DFT results

Formula & Space group & Theory & Remark & Energy of mixing from Ta4Ir5 and Nb4Ir5 in the I4/mmm structure [meV/atom] \\
\hline
Ta2Nb2Ir5 & Immm & r²SCAN+SOC & doubtful: it includes the strain energy of another functional's geometry & -1.995 \\